Simulation summary

crystal & case & functional & remark & result \\
\hline
(101)-oriented alpha-cristobalite SiO$_2$ with a silanol number of 4.9 OH/nm2 (all single silanols) & reaction O-Zr(NMe2)3* + N2H4 → O-Zr(NMe2)2(NHNH2)* + HNMe2 (co-reactant's ligand exchange; following O-H* + Zr(NMe2)4 → O-Zr(NMe2)3* + HNMe2; the grafted Zr is bonded to one O and one OH of the surface), A$_{cell}$ = 1.63 nm² & rev-vdW-DF2//r2SCAN+rVV10 & r2SCAN+rVV10 missed its lab check on barriers; a barrierless path may exist; other bonds change too; the starting surface has a lower form & ΔE‡_rev (adsorbed products → TS) 0.77 eV \\
hydroxylated hexagonal La$_2$O$_3$(0001) at a coverage of 10.0 OH per nm² & reaction O-H* + MoO2Cl2 → O-MoO2Cl* + HCl (first ligand exchange), in-plane supercell area 1.20 nm² & HSE06-D3(BJ)//r2SCAN+rVV10 & r2SCAN+rVV10 missed its lab check on barriers; a higher saddle may lie on the way; a lower path may exist; the saddle covers only a later part of the step; the saddle covers only part of the step; the saddle may be that of another motion & barrier for the back reaction out of an intermediate 0.03 eV \\
Si(100)-(2×1), with one NH2 and one H on each dimer, and every NH2 on the same side of the row & etch step (*Si)2(*SiH)Si(NH2) + HCl(g) → (*Si)2(*SiH)SiCl + NH3(g) (HCl replacing NH2), 1.18 nm² cell & HSE06-D3(BJ)//r2SCAN+rVV10 & r2SCAN+rVV10 missed its lab check on barriers; a higher saddle may lie on the way; the saddle covers only a later part of the step; the saddle covers only part of the step & ΔE‡_rev (adsorbed products → TS) 0.49 eV \\
silicon dangling bond with three oxygen back bonds near the interface between SiO$_2$ and the polar surfaces of 4H-SiC & 4.6 Å into the amorphous SiO2 from interface 1, the Si face, (0001), of 4H-SiC against SiO2, total charge 0, reaction: Si-H + H2S → Si-SH + H2 & r2SCAN+rVV10 & one path at one site in one model; an end point may not be fully relaxed; the path dips below its end; the products have a lower arrangement; not checked against measurements & activation energy for the reverse reaction, E$_a$,r 2.23 eV; ΔE$_{rxn}$ -0.25 eV \\
O vacancy near the a-Al$_2$O$_3$/SnO(001) interface & 1.7 Å into the amorphous Al2O3 from interface 1, total charge +1, reaction: H in the O vacancy → the vacancy + H on a nearby anion & HISS & one path at one site in one model; the products have a lower arrangement; not checked against measurements & activation energy for the reverse reaction, E$_a$,r 0.58 eV; ΔE$_{rxn}$ 1.89 eV \\
chlorinated monoclinic HfO$_2$($\bar{1}$11) surface at a Cl coverage of 9.2 nm⁻² & ligand transfer Cl* + Zn(CH3)2 → CH3* + ZnCl(CH3), which hands CH3 to a top Hf atom (originally bonded to 4 O and 3 Cl), 1.31 nm² slab cell & rev-vdW-DF2//r2SCAN+rVV10 & r2SCAN+rVV10 missed its lab check on barriers; a far lower form of the product probably exists; includes the strain of a crowded layer & barrier for the reverse step, starting from the adsorbed products 0.10 eV \\
a Si dangling bond (backed by three Si) near the interface of SiO2 on Si(001) (model 3) & 0.8 Å into the Si from interface 2, total charge 0, reaction: Si• + HF → Si-F + H & DFT-HSE06 & one path at one site in one model; the released atom ends up bonded, not free; the products have a lower arrangement; not checked against measurements & activation energy for the reverse reaction, E$_a$,r 1.35 eV; ΔE$_{rxn}$ -0.25 eV \\
silicon dangling bond back-bonded to three silicon atoms near the interface of HfO$_2$ with Si(001) & 0.7 Å into the Si from interface 2, the lower (001) face of Si against HfO2, total charge 0, reaction: Si• + HF → Si-F + H & RPBE & one path at one site in one model; the released atom ends up bonded, not free; more than one step, with one saddle converged; a carrier stays in the bands, so the reacting atoms have another charge; not checked against measurements & activation energy for the reverse reaction, E$_a$,r 0.95 eV \\
LiF(100) & ligand transfer F* + BFCl2 → Cl* + BF2Cl, which hands Cl to a top Li atom (originally bonded to 5 F), 1.18 nm² slab cell & ωB97M-V//r2SCAN+rVV10 & r2SCAN+rVV10 missed its lab check on barriers; a higher saddle may lie on the way; a lower path may exist; the saddle covers only a later part of the step; the saddle covers only part of the step & barrier for the reverse step, starting from the adsorbed products 0.37 eV \\
near-interface Si dangling bond with one O and two Si back-bonds at SiO$_2$-covered Si$_{0.75}$Ge$_{0.25}$(001) strained to Si & 0.7 Å into the Si0.75Ge0.25 from interface 2, total charge +1, reaction: Si-F → bare Si + F in a nearby bond & HISS & one path at one site in one model; more than one step, with one saddle converged; not checked against measurements & activation energy for the reverse reaction, E$_a$,r 1.50 eV \\
unpassivated Ru(0001) surface & reaction RuCp2 → Ru(C5H5)* + C5H5* (dissociative adsorption), in-plane supercell area 1.01 nm² & r2SCAN+rVV10 & this method missed its lab check on barriers; a higher saddle may lie on the way; crowded by its periodic images; the saddle covers only a later part of the step; the saddle covers only part of the step; the saddle may be that of another motion & backward reaction barrier 0.75 eV \\
unpassivated clean AlN(10$\bar{1}$0) surface & reaction Ga(CH3)3(g) → Ga(CH3)2* + CH3* (dissociative adsorption; Ga(CH3)2 goes to the N atom and CH3 to the Al atom) at two top atoms that face each other across a trough (bare Al and bare N), in-plane supercell area 1.23 nm² & HSE06-D3(BJ)//r2SCAN+rVV10 & r2SCAN+rVV10 missed its lab check on barriers; a higher saddle may lie on the way; the saddle covers only a later part of the step; the saddle covers only part of the step; the saddle may be that of another motion & backward reaction barrier 0.55 eV \\
otherwise H-terminated Ge(001)-(2×1) & reaction AsH2* + H* → AsH* + H2(g) (elimination from an adsorbed fragment; the group's H leaves with the other site's H) at the two atoms of one dimer (Ge-AsH2 and Ge-H), in-plane supercell area 2.56 nm² & RPBE//r2SCAN+rVV10 & not checked against measurements; the path's product lies well above the lowest & ΔE‡_rev (adsorbed products) 0.06 eV \\
(110)-oriented Si with an otherwise H-saturated surface & reaction SnH3* + H* → SnH2* + H2(g) (elimination from an adsorbed fragment; the group's H leaves with the other site's H) at two bonded surface atoms (Ge-SnH3 and Ge-H), A$_{cell}$ = 1.25 nm² & HSE06-D3(BJ)//r2SCAN+rVV10 with a CCSD(T) cluster correction & not checked against measurements; the path's product lies well above the lowest & ΔE‡_rev (adsorbed products → TS) 0.33 eV \\
O vacancy near the o-HfO$_2$(100)/a-SiO$_2$ interface & 0.3 Å into the orthorhombic HfO2 from interface 1, total charge +2, reaction: H in the O vacancy + H on a nearby anion → the vacancy + H2 & DFT-HSE06 & one path at one site in one model; an end point may not be fully relaxed; more than one step, with one saddle converged; the path dips below its end; not checked against measurements & activation energy for the reverse reaction, E$_a$,r 0.50 eV \\
amorphous Si3N4 with 4.3 F and 4.3 NH per nm² & etch step (*N)SiF3 + Cl(g) → *N• + SiClF3(g) (Cl• breaking the last Si-N back bond, from the Si side; once the site has reacted with 2 HF), at a site where one Si atom starts bonded to F at 1.57, F at 1.58, F at 1.58, N at 1.67 Å, 1.16 nm² cell & HSE06-D3(BJ)//r2SCAN+rVV10 & this method missed its lab check on barriers; a higher saddle may lie on the way; its edge-sharing tetrahedra may be unusually reactive; one patch of a glass that a learned potential made; one site of one small amorphous model; semilocal DFT tends to lower or remove radicals' barriers; the product is barely a minimum; the surface is metastable, as it has a lower form & barrier for the reverse step, starting from the adsorbed products 0.01 eV \\